Within r²SCAN, cubic PtCo7 (Fm-3m, No. 225) is found to have a magnetic moment of 1.73 μB per atom.
Within r²SCAN, orthorhombic Sn2Ni2Ca13 (Immm, No. 71) is found to have a magnetic moment of 0.00 μB per atom.
tetragonal Sn2K3I7 (I4/mmm, No. 139) was studied in r²SCAN, where its magnetic moment equals 0.00 μB per atom.
orthorhombic BaTlI3 (Pnma, No. 62) was studied in r2SCAN+rVV10, where its magnetic moment equals 0.00 μB per atom.